First-principles data

crystal & case & theory & remark & result \\
\hline
4-monolayer-thick WSe$_2$ nanosheet in an AbA-BcB-AbA-BaB arrangement & sites lettered from the bottom, anions in capitals & optB86b-vdW & not checked against measurements; sensitive to the choice of valence shells & areal binding energy per interlayer interface 25.00 meV Å⁻² \\
parallel bilayer of CdI2-type ZnBr2 on SnS2 sliding from AbC AbC to AbC BcA stacking & sites lettered from the bottom, anions in capitals, strained to a common lattice & optB86b-vdW & not checked against measurements; sensitive to the choice of valence shells & AbC AbC-stacked interlayer binding energy 18.20 meV Å⁻²; sliding energy barrier from AbC AbC stacking 16.38 meV per unit cell; sliding barrier normalized by interface area, out of AbC AbC stacking 1.386 meV Å⁻²; energy barrier for sliding out of AbC BcA stacking 10.11 meV per unit cell; maximum lateral shear stress between the layers, starting from AbC AbC stacking 300 MPa \\
antiparallel bilayer of CdI2-type ZnCl2 on PtS2 sliding from AbC AcB to AbC BaC stacking & sites lettered from the bottom, anions in capitals, strained to a common lattice & LDA & not checked against measurements; the LDA lacks long-range dispersion & interlayer binding energy in AbC BaC stacking 8.21 meV Å⁻² \\
bilayer of GaSe-type Ga2SeTe (Te-Ga-Ga-Se from the bottom) on ZrSe2 sliding from AbC AbbA to AbC BccB stacking & sites lettered from the bottom, anions in capitals, strained to a common lattice & rev-vdW-DF2 & not checked against measurements; rough, as the gap is nearly or fully closed; sensitive to the choice of valence shells & interlayer binding energy (in AbC AbbA stacking) 19.03 meV/Å²; sliding barrier per unit cell out of AbC AbbA stacking 26.48 meV per unit cell; energy barrier per interface area for sliding out of AbC AbbA stacking 2.056 meV Å⁻²; sliding barrier out of AbC BccB stacking 8.10 meV per unit cell; peak interlayer shear stress (out of AbC AbbA stacking) 404 MPa \\
5-layer WS$_2$ film with layer sequence AbA BcB AbA BcB CbC (anion sites in capitals, lettered from the bottom) & sites lettered from the bottom, anions in capitals & optB86b-vdW & not checked against measurements; this method probably binds layers somewhat too strongly & areal binding energy per interlayer interface 25.18 meV Å⁻² \\
MoS$_2$ (N = 5) in the AbA–CaC–BcB–CaC–AbA stacking order & sites lettered from the bottom, anions in capitals & optB86b-vdW & not checked against measurements; this method probably binds layers somewhat too strongly & areal binding energy per interlayer interface 25.23 meV Å⁻² \\
3-layer stack of α-In2Se3-type Ga2Se3 (fourfold side down) in AbBcA BcCaB CaAbC stacking & sites lettered from the bottom, anions in capitals & LDA & not checked against measurements; rough, as the gap is nearly or fully closed; the LDA lacks long-range dispersion & areal binding energy per interlayer interface 11.39 meV Å⁻² \\
bilayer of MoSiGeN4 (N-Ge-N-Mo-N-Si-N from the bottom) on MoSi2N4 sliding from AbBcBbA BaAcAaB to AbBcBbA CbBaBbC stacking & sites lettered from the bottom, anions in capitals, strained to a common lattice & r2SCAN+rVV10 & not checked against measurements & interlayer binding energy (in AbBcBbA BaAcAaB stacking) 29.21 meV/Å²; sliding barrier (out of AbBcBbA BaAcAaB stacking) 39.91 meV per unit cell; sliding barrier per area (out of AbBcBbA BaAcAaB stacking) 5.422 meV/Å²; sliding barrier (out of AbBcBbA CbBaBbC stacking) 1.26 meV per unit cell; peak interlayer shear stress (out of AbBcBbA BaAcAaB stacking) 1163 MPa \\
a bilayer of PtSSe (S-Pt-Se from the bottom) on PtSe2 sliding from AbC AcB to AbC BaC stacking & sites lettered from the bottom, anions in capitals, strained to a common lattice & optB86b-vdW & not checked against measurements; sensitive to the choice of valence shells & interlayer binding energy in AbC BaC stacking 25.62 meV Å⁻²; sliding barrier per cell (AbC BaC start) 36.30 meV per unit cell; sliding barrier per unit area out of AbC BaC stacking 3.119 meV Å⁻²; sliding barrier per cell (AbC AcB start) 23.33 meV per unit cell; maximum lateral shear stress between the layers, starting from AbC BaC stacking 705 MPa \\
bilayer of H-WSTe (S-W-Te from the bottom) on H-WSTe (Te-W-S from the bottom) sliding from AbA BcB to AbA CaC stacking & sites lettered from the bottom, anions in capitals & rev-vdW-DF2 & not checked against measurements; sensitive to the choice of valence shells & interlayer binding energy E$_b$ 22.82 meV Å⁻²; energy barrier to lateral sliding of the layers 18.73 meV per unit cell; sliding barrier per area ΔE/A 1.931 meV Å⁻²; peak interlayer shear stress τ$_{max}$ 506 MPa \\
monolayer InSe supported on a monolayer of polar α-phase In$_2$Se$_3$ & 1×1 on 1×1 cells, the polar layer strained to fit, the polar layer's dipole away from InSe, which lies on its sixfold side & optB86b-vdW & not checked against measurements; sensitive to the choice of valence shells & interlayer binding energy E$_b$ 20.06 meV Å⁻²; vdW gap d$_{vdW}$ (atomic plane to atomic plane) 2.920 Å \\
In$_2$S$_3$ bilayer (α-In$_2$Se$_3$ type) with the upper layer fourfold side down on the lower layer fourfold side up, sliding from AcBbA BcCaB to AcBbA CaAbC & at +4% biaxial strain, sites lettered from the bottom, anions in capitals & LDA & not checked against measurements; the LDA lacks long-range dispersion & interlayer binding energy E$_b$ 10.72 meV Å⁻² \\
bilayer of GaSe-type GaInS2 (S-In-Ga-S from the bottom) on GaSe sliding from AbbA BccB to AbbA CaaC stacking & sites lettered from the bottom, anions in capitals, strained to a common lattice & rev-vdW-DF2 & not checked against measurements; sensitive to the choice of valence shells & interlayer binding energy (in AbbA CaaC stacking) 15.98 meV/Å²; sliding barrier (out of AbbA CaaC stacking) 15.62 meV per unit cell; sliding barrier per area (out of AbbA CaaC stacking) 1.277 meV/Å²; sliding barrier (out of AbbA BccB stacking) 13.90 meV per unit cell; peak interlayer shear stress (out of AbbA CaaC stacking) 291 MPa \\
stack of two antiparallel PtS$_2$ monolayers slipping from the AbC AcB to the AbC BaC stacking sequence & at +4% biaxial strain, sites lettered from the bottom, anions in capitals & optB86b-vdW & not checked against measurements; this method probably binds layers somewhat too strongly & interlayer binding energy E$_b$ 24.40 meV Å⁻²; energy barrier to lateral sliding of the layers 28.76 meV per unit cell; sliding barrier per area ΔE/A 2.445 meV Å⁻² \\
antiparallel heterobilayer of CdCl$_2$ on HfSe$_2$ undergoing interlayer sliding from AbC AcB to AbC BaC & sites lettered from the bottom, anions in capitals, strained to a common lattice & optB86b-vdW & not checked against measurements; sensitive to the choice of valence shells & interlayer binding energy in AbC AcB stacking 17.94 meV Å⁻²; sliding barrier per cell (AbC AcB start) 16.83 meV per unit cell; sliding barrier per unit area out of AbC AcB stacking 1.376 meV Å⁻²; sliding barrier per cell (AbC BaC start) 8.78 meV per unit cell; maximum lateral shear stress between the layers, starting from AbC AcB stacking 296 MPa \\
bilayer of GaSe-type Ga2SSe (S-Ga-Ga-Se from the bottom) on GaSe sliding from AbbA BaaB to AbbA CbbC stacking & sites lettered from the bottom, anions in capitals, strained to a common lattice & rev-vdW-DF2 & not checked against measurements; sensitive to the choice of valence shells & interlayer binding energy (in AbbA CbbC stacking) 15.57 meV/Å²; energy barrier for interlayer sliding away from AbbA CbbC stacking 16.19 meV per unit cell; sliding barrier per area (out of AbbA CbbC stacking) 1.340 meV/Å²; ΔE$_{slide}$ out of AbbA BaaB stacking 12.45 meV per unit cell; peak interlayer shear stress (out of AbbA CbbC stacking) 314 MPa \\
an antiparallel bilayer of MgBr2 on GaSe sliding from AbbA BaC to AbbA CbA stacking & sites lettered from the bottom, anions in capitals, strained to a common lattice & rev-vdW-DF2 & not checked against measurements; sensitive to the choice of valence shells & interlayer binding energy (in AbbA CbA stacking) 13.79 meV/Å²; sliding barrier out of AbbA CbA stacking 12.71 meV per unit cell; sliding barrier per area (out of AbbA CbA stacking) 1.016 meV/Å²; interlayer sliding barrier out of the AbbA BaC stacking 10.72 meV per unit cell; peak interlayer shear stress (out of AbbA CbA stacking) 230 MPa \\
parallel bilayer of CdI2-type PbBr2 sliding from AbC AbC to AbC BcA stacking & sites lettered from the bottom, anions in capitals & LDA & not checked against measurements; the LDA lacks long-range dispersion & AbC AbC-stacked interlayer binding energy 7.78 meV Å⁻² \\
monolayer WS2 on a polar monolayer of CuGaP2Se6 & 2×2 on 1×1 cells, the polar layer strained to fit, the polar layer's dipole towards WS2, which lies on its side with the Cu & optB86b-vdW & not checked against measurements; sensitive to the choice of valence shells & interlayer binding energy E$_b$ 21.63 meV Å⁻²; vdW gap d$_{vdW}$ (atomic plane to atomic plane) 3.320 Å \\
4-layer stack of BN in Ab Bc Ab Ba stacking & sites lettered from the bottom, anions in capitals & optB86b-vdW & not checked against measurements; this method probably binds layers somewhat too strongly & areal binding energy per interlayer interface 25.29 meV Å⁻² \\
bilayer of WSiGeN4 (N-Si-N-W-N-Ge-N from the bottom) on MoSi2N4 sliding from AbBcBbA BaAcAaB to AbBcBbA CbBaBbC stacking & sites lettered from the bottom, anions in capitals, strained to a common lattice & rev-vdW-DF2 & not checked against measurements; this method probably binds layers somewhat too strongly & interlayer binding energy (in AbBcBbA BaAcAaB stacking) 25.99 meV/Å²; sliding barrier (out of AbBcBbA BaAcAaB stacking) 43.48 meV per unit cell; sliding barrier per area (out of AbBcBbA BaAcAaB stacking) 5.847 meV/Å²; sliding barrier (out of AbBcBbA CbBaBbC stacking) 0.48 meV per unit cell \\
a bilayer of GaSe-type GaInS2 (S-Ga-In-S from the bottom) on ZrS2 sliding from AbC AbbA to AbC BccB stacking & sites lettered from the bottom, anions in capitals, strained to a common lattice & r2SCAN+rVV10 & not checked against measurements & interlayer binding energy (in AbC AbbA stacking) 16.12 meV/Å²; sliding barrier per unit cell out of AbC AbbA stacking 20.84 meV per unit cell; energy barrier per interface area for sliding out of AbC AbbA stacking 1.764 meV Å⁻²; sliding barrier out of AbC BccB stacking 8.89 meV per unit cell \\
3-layer stack of H-MoTe2 in AbA BcB CbC stacking & sites lettered from the bottom, anions in capitals & rev-vdW-DF2 & not checked against measurements; sensitive to the choice of valence shells & areal binding energy per interlayer interface 23.38 meV Å⁻² \\
vertical stack of monolayer GaS (top) and polar monolayer CuBiP$_2$S$_6$ (bottom) & √3×√3 on 1×1 cells, rotated by 30°, the polar layer strained to fit, the polar layer's dipole towards GaS, which lies on its side with the Cu & optB86b-vdW & not checked against measurements; this method probably binds layers somewhat too strongly & interlayer binding energy E$_b$ 20.25 meV Å⁻² \\